TaMo₃BeB₃ (Amm2, No. 38) by DFT (r2SCAN) → mean atomic volume 11 Å³/atom
Pd8CuGa2 (Immm) by DFT (r2SCAN) → resistivity–mean free path product along the worst axis 15.0 ×10⁻¹⁶ Ω m²
ZnPaCl₆ (C2/m, No. 12) by r2SCAN+rVV10 shifted to the HSE06 gap → refractive index in the long-wavelength limit 1.82, high-frequency dielectric constant ε∞ 3.29, real refractive index (589 nm) 1.84, long-wavelength refractive-index anisotropy 0.062, birefringence Δn at 589 nm 0.069, Abbe coefficient 39
KSb₂O₄H₂Te₂ (R3̄, No. 148) by hybrid DFT (HSE06) → calculated bandgap energy 1.0 eV
CeY₂NpO₈ (Pmmm, No. 47) by r2SCAN shifted to the HSE06 gap → refractive index in the long-wavelength limit 2.46, high-frequency dielectric constant ε∞ 6.03, real refractive index (589 nm) 3.09, long-wavelength refractive-index anisotropy 0.338, birefringence Δn at 589 nm 1.571, lowest photon energy with direct absorption coefficient α_dir ≥ 1 μm⁻¹ 2.20 eV
In2Te3 (I41md) by r2SCAN+rVV10 → CBM effective mass 0.44 m0 [lab value: In2Te3 (F-43m): electron mass = 0.7 m_e (300 K)]
CH₄LiN₃ (P2₁/c, No. 14) by r2SCAN+rVV10 → CBM effective mass 0.93 m0
Co₁₂Zn₂P₇ (P6̄, No. 174) by DFT (r2SCAN) → formation enthalpy -0.4 eV atom⁻¹
Nb₄FeSi (P4/mcc, No. 124) by DFT (r2SCAN) → Nb-4d N(EF) per eV per Nb atom 0.98, Fe-3d N(EF) per eV per Fe atom 0.83, Si-3p N(EF) per eV per Si atom 0.099
Zr₃Pd₂In₃ (P6̄2m, No. 189) by DFT (r2SCAN) → K0 118 GPa
Y₂NiIrAl (Imm2, No. 44) by DFT (r2SCAN) → Al 3p orbital occupancy per atom 2.4, centre of gravity of the occupied Al 3p states with respect to the Fermi energy -2.88 eV
PtSnSb (P21/c) by DFT (r2SCAN) → reflectance (λ = 450 nm) 57 %, reflectance (λ = 550 nm) 52 %, reflectance (λ = 633 nm) 49 %, reflectance (λ = 650 nm) 49 %